## Pt2S3 (space group No. 166)
rev-vdW-DF2 results
mean density of states in a window of roughly ±0.2 eV centred on E_F: 0.241 states/eV per atom

## WRhNi2 (space group No. 123), on the lattice of TaRhNi2
PBEsol results
mean density of states in a window of roughly ±0.2 eV centred on E_F: 1.363 states/eV per atom
mean magnitude of the group velocity on the Fermi surface: 2.168 10⁵ m/s
isotropic shear modulus μ (Hill approximation): 87.93 GPa
isotropic Young's modulus in the Voigt–Reuss–Hill (VRH) scheme: 236.2 GPa
elastic stiffness c11: 371.5 GPa
elastic stiffness c12: 208.1 GPa

## CrCoPt2 (space group No. 123), +4.5% biaxial strain in the (001) plane
MGGAC results
mean density of states in a window of roughly ±0.2 eV centred on E_F: 1.130 states/eV per atom
spin polarisation near the Fermi level: -26.16 %
maximum site-projected spin moment: 3.190 Bohr magnetons

## TaCo2Al5 (space group No. 139), at 3 GPa
HISS+SOC results
mean density of states in a window of roughly ±0.2 eV centred on E_F: 0.099 states/eV per atom

## RuFe2ZnC (space group No. 123), +2.4% uniaxial strain along [001]
r2SCAN results
mean density of states in a window of roughly ±0.2 eV centred on E_F: 0.671 states/eV per atom
spin polarisation near the Fermi level: -42.10 %
maximum site-projected spin moment: 2.365 Bohr magnetons

## B4N2PSb (space group No. 8), -2% biaxial strain in the (100) plane
LDA results
mean density of states in a window of roughly ±0.2 eV centred on E_F: 0.114 states/eV per atom

## AgCuCoSn (space group No. 47), +3% shear strain between [010] and [100]
LAK results
mean density of states in a window of roughly ±0.2 eV centred on E_F: 0.700 states/eV per atom
mean magnitude of the group velocity on the Fermi surface: 3.435 10⁵ m/s
E_strained − E_unstrained: 3.639 meV atom⁻¹
shear stress σ_s: 2.405 GPa

## ordered Hf0.5Ti0.5IrCoGa (space group No. 115), on the lattice of HfMnIr2Co2Ga2
mBEEF results
mean density of states in a window of roughly ±0.2 eV centred on E_F: 0.256 states/eV per atom
spin polarisation near the Fermi level: 95.86 %
maximum site-projected spin moment: 1.268 Bohr magnetons

## Ta2WSiC4 (space group No. 156), +0.75% biaxial strain in the (0001) plane
HSE06 results
mean density of states in a window of roughly ±0.2 eV centred on E_F: 0.347 states/eV per atom

## RuSiO4 (space group Cmmm)
WC results
mean density of states in a window of roughly ±0.2 eV centred on E_F: 0.392 states/eV per atom

## Nb3VC3 (space group R3m)
PBEsol results
mean density of states in a window of roughly ±0.2 eV centred on E_F: 0.469 states/eV per atom

## L12 VCo3
PBEsol results
mean density of states in a window of roughly ±0.2 eV centred on E_F: 0.861 states/eV per atom
mean magnitude of the group velocity on the Fermi surface: 2.760 10⁵ m/s

## Ta3MoC4 (space group Pm-3m)
LDA results
mean density of states in a window of roughly ±0.2 eV centred on E_F: 0.413 states/eV per atom

## CoPtPdSi3 (space group No. 99), at 15 GPa
LDA results
mean density of states in a window of roughly ±0.2 eV centred on E_F: 0.471 states/eV per atom

## Fe5Al2 (space group No. 166)
mBEEF results
mean density of states in a window of roughly ±0.2 eV centred on E_F: 0.657 states/eV per atom
spin polarisation near the Fermi level: -42.31 %
maximum site-projected spin moment: 2.474 Bohr magnetons

## Ti2Pt3Ni3 (space group No. 47)
HSE06 results
remark: doubtful: the average over energy may be far from the value at the Fermi level itself, and can even change the other way
mean density of states in a window of roughly ±0.2 eV centred on E_F: 0.153 states/eV per atom